Fe9AcSi4 (R-3m, rhombohedral) by r2SCAN meta-GGA → γ (most stable face and termination) 0.84 J m⁻², work function of the most stable termination of the lowest-energy surface 3.10 eV
CsOs2As2 (I4/mmm) by r2SCAN meta-GGA → γ (most stable face and termination) 0.33 J m⁻², work function of the most stable termination of the lowest-energy surface 0.91 eV
Zr3Sc4RbN8 (R-3m, rhombohedral) by r2SCAN meta-GGA → γ (most stable face and termination) 0.44 J m⁻², work function of the most stable termination of the lowest-energy surface 2.29 eV
PtHf3B4 (P-6m2, hexagonal), element: Pt by r2SCAN meta-GGA → γ (most stable face and termination) 1.79 J m⁻², work function of the most stable termination of the lowest-energy surface 4.10 eV, plan-view Pt share of the lowest-surface-energy plane 47 %